Calculated properties

| Compound | Space group | System | observed | Theory | Remark | Result |
|---|---|---|---|---|---|---|
| Ag2TeI4 | I4/m | sulfur substitutional on tellurium, 1 out of 4 | - | M06-SX | - | calculated widest gap near the Fermi level 2.585 eV; calculated gap between filled and empty levels 2.585 eV |
| CdZn3S2Te2 | P-4m2 | arsenic substitutional on sulfur, 1 out of 8 | - | DFT-HSE06 | - | calculated widest gap near the Fermi level 1.690 eV; calculated gap between filled and empty levels 0.000 eV |
| MgPbSSe | P2/m | tellurium substitutional on selenium, 1 out of 8 | - | DFT-HSE06 | - | calculated widest gap near the Fermi level 1.254 eV; calculated gap between filled and empty levels 1.254 eV |
| Ga4PAsSb2 | Pmm2 | - | - | M05 | - | calculated widest gap near the Fermi level 1.444 eV; calculated gap between filled and empty levels 1.444 eV |
| Cd5HgSSe5 | R3 | neutral interstitial cadmium, supercell size: 24 atoms | - | r2SCANh | - | calculated widest gap near the Fermi level 1.314 eV; calculated gap between filled and empty levels 1.314 eV |
| Al5B20C2N23 | P1 | distant dopant pair | - | B3PW91 | doubtful: the moment doesn't fit the electron count, so bands are partly filled on this k-mesh | calculated widest gap near the Fermi level 3.046 eV; calculated gap between filled and empty levels 0.000 eV; net spin moment of the cell 1 μB; largest spin moment on one atom 0.332 μB |
| Tl5Te2Br | I4/mcm | - | - | DSH | - | calculated widest gap near the Fermi level 0.506 eV; calculated gap between filled and empty levels 0.506 eV |
| In5GaAs5Sb | Cm | - | - | DFT-HSE06 | - | calculated widest gap near the Fermi level 0.391 eV; calculated gap between filled and empty levels 0.391 eV |
| zircon (ZrSiO4) | - | iridium substitutional on zirconium, 1 out of 6 | undoped ZrSiO4 (body-centred tetragonal, I41/amd): band gap = 6.5 eV (approximate) | DFT-r2SCAN | doubtful | calculated widest gap near the Fermi level 0.924 eV |
| CdZnTe2 | P1 | neutral Cd vacancy (site 4 of 4), 32-atom cell | - | DFT-r2SCAN | - | calculated widest gap near the Fermi level 1.440 eV; calculated gap between filled and empty levels 0.000 eV |
| ZnBi2MnO6 | R3 | neutral bismuth vacancy (site 2 of 2), supercell size: 30 atoms | - | GW (G0W0@r2SCAN) | - | calculated widest gap near the Fermi level 0.796 eV; calculated gap between filled and empty levels 0.796 eV |
| ZrSn2S4Se2 | C2/m | - | - | DD-r2SCANH | - | calculated widest gap near the Fermi level 1.387 eV; calculated gap between filled and empty levels 1.387 eV |